DFT results

Calculations on P substituting for Si paired with S substituting for O in low quartz (silicon(IV) oxide) (charge -1, C1 symmetry, local vibrational mode: the highest of 2 found about its light atoms, mostly of atoms other than the defect's P, in a phonon gap) with r²SCAN (remark: further local modes may be missing) yield a normalized kinetic energy distribution (KED) weight in the mode for a neighboring O atom 1.65 Å away from the defect's P of 0.35, a normalized kinetic energy distribution (KED) weight in the mode for a neighboring O atom 1.64 Å away from the defect's P of 0.31, a squared amplitude of the normalized mass-weighted eigenvector on a nearby Si atom (larger value of 2 such atoms) of 0.13, a fraction of the mode's kinetic energy on a nearby Si atom (smaller contribution of 2 such atoms) of 0.10 and a proportion of the vibrational mode's kinetic energy localised on the phosphorus of the defect of 0.02.